Calculated properties

crystal, symmetry, case, theory, result
Ca2Cu2AsSb, P-6m2, "neutral Cu vacancy (next to 3 Sb), 24-atom cell, from the pure elements", PET-OMat-S (machine-learned potential), E_f 0.03 eV
(100)-oriented orthorhombic perovskite lutetium cobaltite surface, -, 8.1 Å film, HSE06, electron affinity (EA) 4.11 eV